{"formula": "HfV3C4", "sg": "Pm-3m", "xc": "DFT-PBEsol", "theoretical band gap [eV]": 0.00}